{"compound": "MgGa4O7", "space_group": "C2/c", "system": "Cl_O, 8f (0.1, 0.24, 0.61)", "method": "r2SCAN with HSE06 band edges", "(+/-) defect level above the top of the valence band [eV]": 4.12, "(+/-) defect level below the bottom of the conduction band [eV]": 0.38}
{"compound": "4H-SiC", "space_group": "P63mc", "system": "interstitial Ta", "method": "DFT-HSE06", "(+/0) defect level above the top of the valence band [eV]": 2.38, "(+/0) defect level below the bottom of the conduction band [eV]": 0.76, "(0/-) defect level above the top of the valence band [eV]": 2.73, "(0/-) defect level below the bottom of the conduction band [eV]": 0.41}
{"compound": "BeP2", "space_group": "C2/c", "system": "Va_Be, 8f (0.08, 0.19, 0.08)", "method": "DFT-HSE06", "remark": "further charges may be stable", "(0/-) defect level above the top of the valence band [eV]": 0.73, "(0/-) defect level below the bottom of the conduction band [eV]": 0.82, "(-/2-) defect level above the top of the valence band [eV]": 1.33, "(-/2-) defect level below the bottom of the conduction band [eV]": 0.22}
{"compound": "LiSbF6", "space_group": "R-3", "system": "Va_Li", "method": "r2SCAN with HSE06 band edges", "remark": "further charges may be stable", "(0/-) defect level above the top of the valence band [eV]": 2.87, "(0/-) defect level below the bottom of the conduction band [eV]": 4.90}
{"compound": "MgZn2O3", "space_group": "Imm2", "system": "Ho on Zn's site", "method": "DFT-HSE06", "remark": "4f levels left out", "(+/0) defect level above the top of the valence band [eV]": 3.14, "(+/0) defect level below the bottom of the conduction band [eV]": 0.06}
{"compound": "rutile SnO2", "space_group": "P42/mnm", "system": "In on Sn's site next to Zn on Sn's site", "method": "DFT-HSE06", "remark": "the host may rearrange around In_Sn–Zn_Sn(-1)", "(-/2-) defect level above the top of the valence band [eV]": 1.56, "(-/2-) defect level below the bottom of the conduction band [eV]": 1.28}
{"compound": "SrSiO3", "space_group": "Pm-3m", "system": "Cl_O", "method": "DD-RSH-CAM", "(+/0) defect level above the top of the valence band [eV]": 5.79, "(+/0) defect level below the bottom of the conduction band [eV]": 0.35}
{"compound": "InGa3N4", "space_group": "Cm", "system": "N vacancy, site 2a at 0.43 0 0.74", "method": "DD-RSH-CAM", "remark": "further charges may be stable", "(+/0) defect level above the top of the valence band [eV]": 2.43, "(+/0) defect level below the bottom of the conduction band [eV]": 0.02}
{"compound": "orthorhombic LaScO3", "system": "N_O, 8d site (0.2, 0.55, 0.7)", "method": "r2SCAN with HSE06 band edges", "(3+/2+) defect level above the top of the valence band [eV]": 1.00, "(3+/2+) defect level below the bottom of the conduction band [eV]": 4.85, "(0/-) defect level above the top of the valence band [eV]": 2.11, "(0/-) defect level below the bottom of the conduction band [eV]": 3.73}
{"compound": "Ag2BeSiSe4", "space_group": "I-4", "system": "Va_Si", "method": "r2SCAN with HSE06 band edges", "(2+/+) defect level above the top of the valence band [eV]": 0.53, "(2+/+) defect level below the bottom of the conduction band [eV]": 1.91, "(+/0) defect level above the top of the valence band [eV]": 0.71, "(+/0) defect level below the bottom of the conduction band [eV]": 1.73, "(0/-) defect level above the top of the valence band [eV]": 1.14, "(0/-) defect level below the bottom of the conduction band [eV]": 1.30}
{"compound": "BaY4Si5O17", "space_group": "P2_1/m", "system": "K_Ba", "method": "DFT-HSE06", "remark": "further charges may be stable", "(0/-) defect level above the top of the valence band [eV]": 0.76, "(0/-) defect level below the bottom of the conduction band [eV]": 5.88}
{"compound": "beta-Ga2O3", "system": "Co_i", "method": "DFT-HSE06", "remark": "further charges may be stable", "(4+/3+) defect level above the top of the valence band [eV]": 0.15, "(4+/3+) defect level below the bottom of the conduction band [eV]": 4.06, "(3+/2+) defect level above the top of the valence band [eV]": 1.23, "(3+/2+) defect level below the bottom of the conduction band [eV]": 2.98, "(2+/+) defect level above the top of the valence band [eV]": 2.94, "(2+/+) defect level below the bottom of the conduction band [eV]": 1.27}